Within harmonic transition-state theory on rev-vdW-DF2, the reaction Ru(PhEt)(chd)* → Ru(chd)* + PhEt* on Ru(0001) precovered with 7.5 CO per nm² (1.59 nm² cell, PhEt: ethylbenzene, chd: 1,3-cyclohexadiene) (remark: this method missed its lab check on clean surfaces' barriers; DFT didn't follow the whole path; the saddle is mainly another motion than the bond's breaking; may be too fast, as any rise to the separated fragments isn't counted) is found to have a log10 of the forward rate constant in s⁻¹ (200 °C) of 0.9, a log10 of the forward rate constant in s⁻¹ (300 °C) of 2.9 and a log10 of the forward rate constant in s⁻¹ (400 °C) of 4.3. Within harmonic transition-state theory on optB88-vdW//rev-vdW-DF2, splitting of CF3C(O)CC(CF)O* into co-products CF3C(O)CCO* and CF* on the (100) face of rhodium (remark: the same calculation in rev-vdW-DF2 missed its lab check on barriers) is found to have a log10 of the forward rate constant in s⁻¹ (200 °C) of 4.8, a log10 of the forward rate constant in s⁻¹ (300 °C) of 6.4, a log10 of the forward rate constant in s⁻¹ (400 °C) of 7.5 and a log10 of the backward rate constant in s⁻¹ (300 °C, per site at unit coverages) of 1.4. Within harmonic transition-state theory on rev-vdW-DF2, the reaction Ir(MeCp)(cod)* → Ir(cod)* + (MeCp)* on Ir(211) precovered with 5.5 H per nm² (1.82 nm² cell, cod: 1,5-cyclooctadiene) (remark: this method missed its lab check on clean surfaces' barriers; an adsorbate's ring lies on the surface, and has nearly left its metal; may be too fast, as any rise to the separated fragments isn't counted) is found to have a log10 of the forward rate constant in s⁻¹ (200 °C) of 12.3, a log10 of the forward rate constant in s⁻¹ (300 °C) of 12.3 and a log10 of the forward rate constant in s⁻¹ (400 °C) of 12.3.